DFT results

the monocation [BaF(H2O)7]⁺ in water solution (distorted dodecahedral, singlet) was studied in ωB97M-V/SMD//B3LYP-D4 with no outer waters, where its intrinsic atomic orbital charge on the F ligand equals -0.97 e and its mean intrinsic atomic orbital charge per water ligand equals 0.02 e.